Diffusion of the La_Ga-V_Ga complex in wurtzite GaN [#186] (path: the lowest for long-range travel within one plane, charge -3) was studied in DFT (r2SCAN) (remark: a rival form or path lies close; not checked against measurements), where its ΔV_m (> 0 if the migration barrier rises under compression) equals 2.6 Å³, its dE_m/dε for in-plane biaxial strain, (001) plane (ε > 0 in tension) equals -98 meV/%, its minimum strain derivative of the migration barrier over orientations, uniaxial stress along [100] (tensile strain positive) equals -78 meV/% and its maximum strain derivative of the migration barrier over orientations, uniaxial stress along [100] (tensile strain positive) equals -10 meV/%.
C migration by the vacancy mechanism in cubic Sc2O3 [Ia-3] (path: the lowest for long-range travel, on O's site, paired with a vacancy of O, charge 0) was studied in DFT (r2SCAN) (remark: a rival form or path lies close; not checked against measurements), where its ΔV_m (> 0 if the migration barrier rises under compression) equals 11.7 Å³, its dE_m/dε for in-plane biaxial strain, (001) plane (ε > 0 in tension, min. over orientations) equals -256 meV/%, its highest slope of migration energy vs. tensile biaxial strain in the (001) plane among hop orientations equals -88 meV/%, its minimum strain derivative of the migration barrier over orientations, uniaxial stress along [110] (tensile strain positive) equals -144 meV/% and its maximum strain derivative of the migration barrier over orientations, uniaxial stress along [110] (tensile strain positive) equals -10 meV/%.
Within DFT-PBEsol, H migration by the interstitial mechanism in ZnTe [F-43m] (path: the lowest for long-range travel, charge +1) (remark: a rival form or path lies close; not checked against measurements) is found to have a ΔV_m (> 0 if the migration barrier rises under compression) of -7.1 Å³, a dE_m/dε for in-plane biaxial strain, (001) plane (ε > 0 in tension, min. over orientations) of 8 meV/%, a highest slope of migration energy vs. tensile biaxial strain in the (001) plane among hop orientations of 43 meV/%, a minimum strain derivative of the migration barrier over orientations, uniaxial stress along [110] (tensile strain positive) of 4 meV/% and a maximum strain derivative of the migration barrier over orientations, uniaxial stress along [110] (tensile strain positive) of 41 meV/%.
Within DFT-PBEsol, Co interstitial migration in ordered Hf0.5Zr0.5O2 [#7] (an ordered alloy, path: the lowest for long-range travel along one line, charge 0) (remark: a rival form or path lies close; not checked against measurements) is found to have a ΔV_m (> 0 if the migration barrier rises under compression) of 4.7 Å³.
Within DFT (r2SCAN), diffusion of the Sn_La-V_La complex in hexagonal La2O3 (path: the lowest for long-range travel within one plane, charge -2) (remark: a rival form or path lies close; depends on the cell's size; not checked against measurements) is found to have a ΔV_m (> 0 if the migration barrier rises under compression) of 15.0 Å³, a dE_m/dε for in-plane biaxial strain, (001) plane (ε > 0 in tension) of -64 meV/%, a minimum strain derivative of the migration barrier over orientations, uniaxial stress along [100] (tensile strain positive) of -71 meV/% and a maximum strain derivative of the migration barrier over orientations, uniaxial stress along [100] (tensile strain positive) of 101 meV/%.
Cl interstitial migration in wurtzite BeO (path: the lowest for long-range travel, charge -1) was studied in DFT-PBEsol (remark: a rival form or path lies close; not checked against measurements), where its ΔV_m (> 0 if the migration barrier rises under compression) equals 1.2 Å³, its dE_m/dε for in-plane biaxial strain, (001) plane (ε > 0 in tension) equals -107 meV/%, its minimum strain derivative of the migration barrier over orientations, uniaxial stress along [100] (tensile strain positive) equals -121 meV/% and its maximum strain derivative of the migration barrier over orientations, uniaxial stress along [100] (tensile strain positive) equals 53 meV/%.
W interstitial migration in monoclinic ZrO2 (path: the lowest for long-range travel along one line, charge +2) was studied in hybrid DFT (HSE06) (remark: a rival form or path lies close; not checked against measurements), where its ΔV_m (> 0 if the migration barrier rises under compression) equals 4.8 Å³, its dE_m/dε for in-plane biaxial strain, (001) plane (ε > 0 in tension) equals -215 meV/% and its strain derivative of the migration barrier for uniaxial stress along [100] (tensile strain positive) equals -7 meV/%.
As interstitial migration in 4H-SiC [#186] (path: the lowest for long-range travel within one plane, charge +1) was studied in hybrid DFT (HSE06) (remark: a change of spin could lower the barrier; a rival form or path lies close; not checked against measurements), where its ΔV_m (> 0 if the migration barrier rises under compression) equals -6.1 Å³.